First-principles data

Within GAM, Mg2NiGaO6 in R3, no. 146 (biaxially strained by +0.5% in the (0001) plane) is found to have a density of states within about 0.2 eV of the Fermi level of 0.541 states/eV per atom, a spin polarisation near the Fermi level of -86.96 % and a largest spin moment on one atom of 0.196 μB. Within DFT-PBEsol, ZnN in F-43m is found to have a density of states within about 0.2 eV of the Fermi level of 0.754 states/eV per atom and a mean Fermi velocity of 4.648 10⁵ m/s. Within optPBE-vdW, Be4OsGe in F-43m, no. 216 (same cell size and shape as Be4FeGe) is found to have a density of states within about 0.2 eV of the Fermi level of 0.158 states/eV per atom, a shear modulus (Hill average) of 89.23 GPa, a Young's modulus (Hill average) of 238.5 GPa, an elastic constant C11 of 470.2 GPa, an elastic constant C12 of 129.6 GPa and an elastic constant C44 of 56.12 GPa. Pb2BeZnSe4 in Pmmm, no. 47 was studied in revTPSS, where its density of states within about 0.2 eV of the Fermi level equals 0.267 states/eV per atom. Within DFT (r2SCAN), delafossite PdCoO2 in R-3m (+1.5% shear strain between [1-100] and [0001]) is found to have a density of states within about 0.2 eV of the Fermi level of 0.123 states/eV per atom, an energy relative to the unstrained cell of 0.441 meV/atom and a shear stress of 0.921 GPa. Within v2-sregTM, MgTa4InC2 in P-6m2, no. 187 is found to have a density of states within about 0.2 eV of the Fermi level of 0.413 states/eV per atom. Mg2IrZnO6 in R3, no. 146 was studied in MS1, where its density of states within about 0.2 eV of the Fermi level equals 0.714 states/eV per atom. Zn2LaAuTe4 in P2/m, no. 10 was studied in DFT (r2SCAN), where its density of states within about 0.2 eV of the Fermi level equals 0.100 states/eV per atom. Within rSCAN, Ti3Pd2PtGe2Si in Amm2, no. 38 is found to have a density of states within about 0.2 eV of the Fermi level of 0.490 states/eV per atom. PbSrCrSnO6 in F-43m, no. 216 was studied in DFT-PBEsol (remark: doubtful: the average over energy may be far from the value at the Fermi level itself, and can even change the other way), where its density of states within about 0.2 eV of the Fermi level equals 0.426 states/eV per atom. Within TPSS, KHfTe2 in R3m, no. 160 is found to have a density of states within about 0.2 eV of the Fermi level of 0.525 states/eV per atom and a mean Fermi velocity of 4.342 10⁵ m/s. MnFeCoNi in R3m, no. 160 (biaxially strained by +1.5% in the (0001) plane) was studied in DFT (r2SCAN), where its density of states within about 0.2 eV of the Fermi level equals 0.807 states/eV per atom, its mean Fermi velocity equals 2.913 10⁵ m/s, its spin polarisation near the Fermi level equals -53.71 % and its largest spin moment on one atom equals 3.090 μB. TiIrCuAl5 in P3m1 was studied in MVS, where its density of states within about 0.2 eV of the Fermi level equals 0.369 states/eV per atom. NiHf in Pm-3m, no. 221 (same cell size and shape as NiTi) was studied in DFT (r2SCAN), where its density of states within about 0.2 eV of the Fermi level equals 0.750 states/eV per atom, its mean Fermi velocity equals 5.732 10⁵ m/s and its largest spin moment on one atom equals 0.000 μB. Ag2CuIn4 in C2/m, no. 12 (at a pressure of 2 GPa) was studied in DFT-PBEsol, where its density of states within about 0.2 eV of the Fermi level equals 0.355 states/eV per atom. Within r²SCAN+rVV10, MnPd2Co3 in C2/m, no. 12 is found to have a density of states within about 0.2 eV of the Fermi level of 0.695 states/eV per atom, a spin polarisation near the Fermi level of -59.80 % and a largest spin moment on one atom of 3.834 μB. Within r²SCAN+D3(BJ), AgI4 in C2/m (remark: doubtful: the average over energy may be far from the value at the Fermi level itself, and can even change the other way) is found to have a density of states within about 0.2 eV of the Fermi level of 0.475 states/eV per atom. Within DFT (r2SCAN), PtPd3Ga4 in R3, no. 146 is found to have a density of states within about 0.2 eV of the Fermi level of 0.233 states/eV per atom. Within DFT-PBEsol, B27 titanium monosilicide ([010], [001] shear strain component = +3%) is found to have a density of states within about 0.2 eV of the Fermi level of 0.301 states/eV per atom, an energy relative to the unstrained cell of 4.035 meV/atom and a shear stress of 2.957 GPa. Within rev-vdW-DF2, CuBi in Pmma, no. 51 (biaxially strained by -1% in the (001) plane) (remark: doubtful) is found to have a density of states within about 0.2 eV of the Fermi level of 0.341 states/eV per atom. Within DFT-PBEsol, Sc2FeCo3 in R-3m, no. 166 (biaxially strained by -1.6% in the (0001) plane) is found to have a density of states within about 0.2 eV of the Fermi level of 1.158 states/eV per atom, a spin polarisation near the Fermi level of -19.27 %, a largest spin moment on one atom of 1.667 μB, a magnetocrystalline anisotropy (positive for an easy axis) of -0.048 meV/atom, a magnetocrystalline anisotropy per volume (positive for an easy axis) of -0.601 MJ/m³ and an orbital moment of the most magnetic element of 0.044 μB. Within DFT (r2SCAN), HfWTi2Si4 in Pmm2 (at 9 GPa) is found to have a density of states within about 0.2 eV of the Fermi level of 0.397 states/eV per atom. Within vdW-DF3-opt2, Mo2N in I41/amd is found to have a density of states within about 0.2 eV of the Fermi level of 0.699 states/eV per atom. InGa2B2Bi5 in R3m (+2.4% biaxial strain in the (0001) plane) was studied in DFT-PBEsol, where its density of states within about 0.2 eV of the Fermi level equals 0.206 states/eV per atom and its mean in-plane stress, positive in tension equals 1.935 GPa. Sc4AgHg2In in R-3m (on the lattice of Sc4AgZn2In) was studied in SOGGA, where its density of states within about 0.2 eV of the Fermi level equals 1.079 states/eV per atom. Fe2Li6CuAg in Cm, no. 8 (same cell size and shape as Fe2Pd6CuAg) was studied in DFT-PBEsol, where its density of states within about 0.2 eV of the Fermi level equals 0.513 states/eV per atom, its spin polarisation near the Fermi level equals -10.30 % and its largest spin moment on one atom equals 2.337 μB. TaRu2Al5 in I4/mmm (at 6 GPa) was studied in rev-vdW-DF2, where its density of states within about 0.2 eV of the Fermi level equals 0.626 states/eV per atom. Within DFT-PBEsol, lanthanum titanium trioxide (LaTiO3) in Imma, no. 74 is found to have a density of states within about 0.2 eV of the Fermi level of 0.458 states/eV per atom, a shear modulus (Hill average) of 51.56 GPa, a Young's modulus (Hill average) of 142.1 GPa, a Poisson's ratio (Hill average) of 0.378, a longitudinal speed of sound in a polycrystal of 6.349 km/s and a transverse speed of sound in a polycrystal of 2.815 km/s. Within hybrid DFT (HSE06), Hf3Ta2C3N2 in I4/mmm, no. 139 is found to have a density of states within about 0.2 eV of the Fermi level of 0.265 states/eV per atom. Within SCAN, Sc5PSe4 in I4/m, no. 87 is found to have a density of states within about 0.2 eV of the Fermi level of 0.465 states/eV per atom. monoclinic vanadium(IV) telluride (biaxially strained by +1% in the (010) plane) was studied in rev-vdW-DF2, where its density of states within about 0.2 eV of the Fermi level equals 0.595 states/eV per atom, its energy relative to the unstrained cell equals 1.242 meV/atom and its mean in-plane stress, positive in tension equals 0.817 GPa. Within r²SCAN+rVV10, CoNiCuAl2 in P3m1 is found to have a density of states within about 0.2 eV of the Fermi level of 0.540 states/eV per atom.